Calculated properties

| Compound | Symmetry | Functional | Volume [Å³/atom] |
|---|---|---|---|
| trigonal DyH$_3$ | P-3c1, trigonal | r²SCAN | 9 |
| trigonal KTa(PO$_4$)$_2$ | P-3, trigonal | r²SCAN | 15 |
| hexagonal Ag$_5$Al | P-62m, hexagonal | r²SCAN | 17 |
| rhombohedral Mg$_4$RhAu$_2$ | R-3m, rhombohedral | r²SCAN | 18 |